Calculated properties

formula, symmetry, system, functional, remark, result
Zr4VCN4, P1, "neutral Zr vacancy defect (site 1 of 4), 30-atom simulation cell", v2-sregTM, -, density of states within about 0.4 eV of the Fermi level 0.340 states/eV per atom
YbNi4Au, F-43m, -, AM05, 4f moments left out, density of states within about 0.4 eV of the Fermi level 1.316 states/eV per atom; largest spin moment on one atom 0.000 μB